DFT results

Within HISS, a missing gallium atom with 2 added H near the interface of amorphous SiO₂ on amorphous InGaZnO₄ (2.6 Å into the amorphous InGaZnO4 from interface 1) (remark: one site in one model; a metastable level in HSE06; the glass itself may hold the carrier; includes a wider rearrangement of the stack; the same calculation in HSE06 missed its lab check) is found to have an E(+1/0) − EV, with EV of amorphous InGaZnO₄ of 3.01 eV and an E(0/-1) − EV, with EV of amorphous InGaZnO₄ of 0.62 eV.

Within HSE06, near-interfacial V_O in an amorphous Al₂O₃/InGaZnO₄ bilayer, both layers amorphous (1.2 Å into the amorphous Al2O3 from interface 1, at a site bonded to 2 Al + 1 Ga) (remark: one site in one model; a metastable level; includes a wider rearrangement of the stack; not converged with the cell's size; this method missed its lab check) is found to have an E(+1/0) − EV, with EV of amorphous InGaZnO₄ of 2.37 eV, a trap level (+1/0) below EC of a-InGaZnO₄ of 0.26 eV, an E(+1/0) − EV, with EV of amorphous Al₂O₃ of 2.02 eV and a trap level (+1/0) below EC of a-Al₂O₃ of 3.42 eV.